Calculated properties

Li4C3 (C2/m), vacancy on the C sublattice by the study of a defect in DD-RSH-CAM (with r2SCAN's lattice and size correction) => DD-RSH-CAM depth of the C vacancy's deepest charge transition level from the nearer of the VBM and CBM 0.88 eV